Task: estimate the MEAM (force field) result for Ca4Mg (P-421c).
Answer: elastic constant C44 6.79 GPa, Hill-averaged Poisson ratio 0.344, polycrystalline longitudinal sound velocity 4.258 km/s, v_t (polycrystal) 2.075 km/s and Debye temperature from elastic constants 203.1 K

Q: What does PET-OMat-S (machine-learned potential) give for tetragonal SrNiGe3 (I4mm)?
A: The elastic constant C44 is 40.04 GPa, the Hill-averaged Poisson ratio is 0.292, the polycrystalline longitudinal sound velocity is 4.385 km/s, the v_t (polycrystal) is 2.377 km/s and the Debye temperature from elastic constants is 293.5 K.

Q: What does PET-OMAD-S (machine-learned potential) give for tetragonal Zr6MoRh (I4/mmm)?
A: The elastic constant C44 is 41.14 GPa, the Hill-averaged Poisson ratio is 0.340, the polycrystalline longitudinal sound velocity is 4.393 km/s, the v_t (polycrystal) is 2.161 km/s and the Debye temperature from elastic constants is 267.3 K.

Task: estimate the PET-MAD-S 1.6 (machine-learned potential) result for Ta4GaC3 (P63/mmc).
Answer: elastic constant C44 141.8 GPa and Hill-averaged Poisson ratio 0.284

Task: estimate the MACE-MPA-0 (machine-learned potential) result for Mg4Ag3 (I4/mmm).
Answer: elastic constant C44 40.70 GPa, Hill-averaged Poisson ratio 0.328, polycrystalline longitudinal sound velocity 3.855 km/s, v_t (polycrystal) 1.950 km/s and Debye temperature from elastic constants 243.6 K

Q: What does MACE-MPA-0 (machine-learned potential) give for tetragonal Mg2La3In (P4/mmm)?
A: The elastic constant C44 is 32.61 GPa and the Hill-averaged Poisson ratio is 0.291.

Task: estimate the PET-OMAD-S (machine-learned potential) result for tetragonal MgW4Ir5 (P4/mmm).
Answer: elastic constant C44 172.9 GPa, Hill-averaged Poisson ratio 0.264, polycrystalline longitudinal sound velocity 4.872 km/s, v_t (polycrystal) 2.759 km/s and Debye temperature from elastic constants 372.1 K

Task: estimate the MEAM (force field) result for rhombohedral MnFe5Ni (R3m).
Answer: elastic constant C44 37.02 GPa and Hill-averaged Poisson ratio 0.370

Task: estimate the PBEsol result for cubic AuAgSb (F-43m).
Answer: elastic constant C44 8.18 GPa, Hill-averaged Poisson ratio 0.469, polycrystalline longitudinal sound velocity 3.120 km/s, v_t (polycrystal) 0.755 km/s and Debye temperature from elastic constants 91.46 K

Q: What does MACE-MPA-0 (machine-learned potential) give for rhombohedral Ca4Pt3 (R-3m)?
A: The elastic constant C44 is 29.81 GPa, the Hill-averaged Poisson ratio is 0.296, the polycrystalline longitudinal sound velocity is 3.557 km/s, the v_t (polycrystal) is 1.915 km/s and the Debye temperature from elastic constants is 220.1 K.

Q: What does PET-OMat-S (machine-learned potential) give for rhombohedral CsRb2Ag3As2 (R-3m)?
A: The elastic constant C44 is 8.41 GPa, the Hill-averaged Poisson ratio is 0.327, the polycrystalline longitudinal sound velocity is 2.312 km/s, the v_t (polycrystal) is 1.171 km/s and the Debye temperature from elastic constants is 122.4 K.

Task: estimate the PET-OMAD-S+D3(BJ) (machine-learned potential) result for Cd3ZnS3Te (P3m1).
Answer: elastic constant C44 12.51 GPa, Hill-averaged Poisson ratio 0.386, polycrystalline longitudinal sound velocity 3.879 km/s, v_t (polycrystal) 1.669 km/s and Debye temperature from elastic constants 193.1 K

Task: estimate the MACE-MPA-0+D3(BJ) (machine-learned potential) result for ThOHCl (R-3m).
Answer: elastic constant C44 13.80 GPa and Hill-averaged Poisson ratio 0.277

Q: What does PBEsol give for K2Mg2AsSb (P4mm)?
A: The elastic constant C44 is 12.75 GPa, the Hill-averaged Poisson ratio is 0.230, the polycrystalline longitudinal sound velocity is 3.966 km/s, the v_t (polycrystal) is 2.348 km/s and the Debye temperature from elastic constants is 252.7 K.

Q: What does PET-OMat-S (machine-learned potential) give for Co2Zn2Ga (P4/mbm)?
A: The elastic constant C44 is 66.31 GPa, the Hill-averaged Poisson ratio is 0.311, the polycrystalline longitudinal sound velocity is 5.053 km/s, the v_t (polycrystal) is 2.649 km/s and the Debye temperature from elastic constants is 370.8 K.

Q: What does PBEsol give for rhombohedral GaAlO3 (R3c)?
A: The elastic constant C44 is 109.2 GPa, the Hill-averaged Poisson ratio is 0.273, the polycrystalline longitudinal sound velocity is 8.640 km/s, the v_t (polycrystal) is 4.829 km/s and the Debye temperature from elastic constants is 766.1 K.